Computed values

We ran HSE06 hybrid DFT on an Os interstitial (Os_i) in Si-I (charge -1, spin 1/2, about D2d symmetry, nucleus: Si with 4 Si at 2.30 to 2.39 Å and 1 Os at 2.46 Å, 2.46 Å from the atom with the most spin, mean of 4 alike) (remark: the isotropic part lacks core polarization) and found that its ²⁹Si HFC Axx (principal value of smallest magnitude) is -1.38 MHz, its ²⁹Si principal hyperfine coupling constant (intermediate in magnitude) is -3.08 MHz and its ²⁹Si A-tensor eigenvalue of greatest magnitude is -31.6 MHz.

We ran PBEsol on r2SCAN+rVV10 geometries on RP Sr4Zr3O10 (cell and ions fully relaxed at 0 GPa, P21/c, Ruddlesden-Popper prototype axes ordered a ≤ b) (remark: not checked against measurements; the Ruddlesden-Popper cell can't hold tilts that may lower it) and found that its average BEC of O along a is -2.74 e, its average Born effective charge of O along the b axis is -2.74 e and its average Born effective charge of O along the c axis is -2.69 e.

When the 96 O atoms in amorphous InGaZnO4 (cooled at 3 K/ps) (defect-free, quenched sample 7) is calculated with LAK on r2SCAN geometries (remark: such values missed their lab check; a learned potential made the glass), the mean absolute ¹⁷O NQCC (C_Q) over all O nuclei is 3.41 MHz, the average absolute nuclear quadrupole coupling constant (C_Q) of ¹⁷O for the 47 sites with 3-fold metal coordination is 4.48 MHz and the average absolute nuclear quadrupole coupling constant (C_Q) of ¹⁷O for the 47 sites with 4-fold metal coordination is 2.39 MHz.

When a free pair of neutral vanadium and platinum atoms (lowest state found, head-on (180° c.m. scattering), c.m. energies) is calculated with scalar-relativistic LDA (remark: not checked against measurements; lacks spin-orbit coupling, which matters here), the turning-point distance for a collision energy of 1 eV is 1.583 Å, the turning-point distance for a collision energy of 3 eV is 1.540 Å, the turning-point distance for a collision energy of 10 eV is 1.436 Å, the turning-point distance for a collision energy of 30 eV is 1.281 Å and the turning-point distance for a collision energy of 100 eV is 1.064 Å.